According to hybrid DFT (HSE06), BaSe5Y2Zn (I4/mcm) (cell parameters taken from BaLa2ZnSe5) has a mean nearest-neighbour distance of 2.757 Å and a mean bond length between the Y site and its 8 nearest neighbours of 3.073 Å.
According to DFT (r2SCAN), TiSiO4 (Cmmm) (+3% shear strain between [010] and [001]) has a mean nearest-neighbour distance of 1.814 Å, a shortest O–neighbor distance in the first coordination shell of 1.789 Å and a distance from O to its farthest first-shell neighbor of 1.997 Å.
At the DFT (r2SCAN) level, CuIn2SbSe2 (I-4m2) (cell parameters taken from CuIn2AsSe2) shows a mean nearest-neighbour distance of 2.516 Å and a mean bond length between the Sb site and its 4 nearest neighbours of 2.716 Å.
According to r2SCAN+D3(BJ), TiSeTe (P63mc) (on the lattice of ZrSeTe) has a mean nearest-neighbour distance of 2.670 Å and a mean bond length between the Ti site and its 6 nearest neighbours of 2.714 Å.
At the DFT (r2SCAN) level, yuanjiangite (AuSn) (under uniaxial strain of +1% in the [11-20] direction) shows a mean nearest-neighbour distance of 2.837 Å.
At the DFT (r2SCAN) level, MoNbW4 (C2/m) (uniaxially strained by +3% along [010], zero transverse strain) shows a mean nearest-neighbour distance of 2.747 Å, a shortest Nb–neighbor distance in the first coordination shell of 2.752 Å and a distance from Nb to its farthest first-shell neighbor of 2.823 Å.
At the DFT (r2SCAN) level, Cs2GeCl2I2 (I4/mmm) (on the lattice of Cs2SnCl2I2) shows a mean nearest-neighbour distance of 3.118 Å and a mean bond length between the Ge site and its 4 nearest neighbours of 2.805 Å.
At the hybrid DFT (HSE06) level, CsIn2KO2 (Cm) (applied [001]–[010] shear of +1.2%) shows a mean nearest-neighbour distance of 2.431 Å, a shortest In–neighbor distance in the first coordination shell of 2.184 Å and a distance from In to its farthest first-shell neighbor of 2.312 Å.
At the DFT (r2SCAN) level, F6InSr (Fm-3m) (cell parameters taken from CaInF6) shows a mean nearest-neighbour distance of 2.050 Å and a mean bond length between the Sr site and its 6 nearest neighbours of 2.297 Å.
At the DFT (r2SCAN) level, Mg2STe (P3m1) (+2.25% biaxial strain in the (0001) plane, other dimensions held) shows a mean nearest-neighbour distance of 2.568 Å, a shortest Mg–neighbor distance in the first coordination shell of 2.459 Å and a distance from Mg to its farthest first-shell neighbor of 2.835 Å.
At the hybrid DFT (HSE06) level, Ba2HfS2Se2 (I4/mmm) (+2.4% biaxial (001) strain at constant perpendicular cell length) shows a mean nearest-neighbour distance of 2.787 Å, a shortest S–neighbor distance in the first coordination shell of 2.539 Å and a distance from S to its farthest first-shell neighbor of 2.539 Å.
At the hybrid DFT (HSE06) level, Be4SeTe3 (Amm2) (+3% biaxial (010) strain at constant perpendicular cell length) shows a mean nearest-neighbour distance of 2.389 Å, a shortest Be–neighbor distance in the first coordination shell of 2.319 Å and a distance from Be to its farthest first-shell neighbor of 2.547 Å.
At the hybrid DFT (HSE06) level, Ga2PAs (P3m1) (+2.25% shear strain between [11-20] and [1-100]) shows a mean nearest-neighbour distance of 2.394 Å, a shortest P–neighbor distance in the first coordination shell of 2.376 Å and a distance from P to its farthest first-shell neighbor of 2.405 Å.
At the hybrid DFT (HSE06) level, As4SiSnZn2 (I-42m) (+1.6% biaxial (001) strain at constant perpendicular cell length) shows a mean nearest-neighbour distance of 2.454 Å, a shortest Si–neighbor distance in the first coordination shell of 2.401 Å and a distance from Si to its farthest first-shell neighbor of 2.401 Å.
At the DFT (r2SCAN) level, AuORb3 (Pm-3m) (cell parameters taken from K3AuO) shows a mean nearest-neighbour distance of 2.831 Å and a mean bond length between the Rb site and its 2 nearest neighbours of 2.614 Å.
At the DFT (r2SCAN) level, Ga2IrLuRu (I-4m2) (cell parameters taken from LaRuIrGa2) shows a mean nearest-neighbour distance of 2.631 Å and a mean bond length between the Lu site and its 18 nearest neighbours of 3.350 Å.
According to DFT (r2SCAN), N2Si (Pa-3) (+2.4% biaxial (001) strain at constant perpendicular cell length) has a mean nearest-neighbour distance of 1.623 Å, a shortest N–neighbor distance in the first coordination shell of 1.487 Å and a distance from N to its farthest first-shell neighbor of 1.487 Å.
According to DFT (r2SCAN), AgAl2CuO4 (P-6m2) (+1% biaxial (0001) strain at constant perpendicular cell length) has a mean nearest-neighbour distance of 1.926 Å, a shortest O–neighbor distance in the first coordination shell of 1.868 Å and a distance from O to its farthest first-shell neighbor of 2.117 Å.
At the DFT (r2SCAN) level, B2 AlCo (Pm-3m) (applied [001]–[110] shear of +3%) shows a mean nearest-neighbour distance of 2.410 Å, a shortest Al–neighbor distance in the first coordination shell of 2.410 Å and a distance from Al to its farthest first-shell neighbor of 2.480 Å.
According to hybrid DFT (HSE06), SrSi2-type BaSi2 (+2% biaxial (111) strain at constant perpendicular cell length) has a mean nearest-neighbour distance of 2.781 Å, a shortest Si–neighbor distance in the first coordination shell of 2.461 Å and a distance from Si to its farthest first-shell neighbor of 2.490 Å.
According to DFT (r2SCAN), GePV (P4/nmm) (cell parameters taken from TaGeP) has a mean nearest-neighbour distance of 2.531 Å and a mean bond length between the V site and its 9 nearest neighbours of 2.690 Å.
At the DFT (r2SCAN) level, Al3InN4 (Pm) (+2% biaxial (010) strain at constant perpendicular cell length) shows a mean nearest-neighbour distance of 1.936 Å, a shortest N–neighbor distance in the first coordination shell of 1.860 Å and a distance from N to its farthest first-shell neighbor of 2.191 Å.
At the DFT (r2SCAN) level, AlCu2InS4 (I-42m) (cell parameters taken from Cu2GaAlS4) shows a mean nearest-neighbour distance of 2.260 Å and a mean bond length between the In site and its 4 nearest neighbours of 2.440 Å.
According to DFT (r2SCAN), ZnPbP2 (P-4m2) (on the lattice of ZnSnP2) has a mean nearest-neighbour distance of 2.395 Å and a mean bond length between the Pb site and its 4 nearest neighbours of 2.567 Å.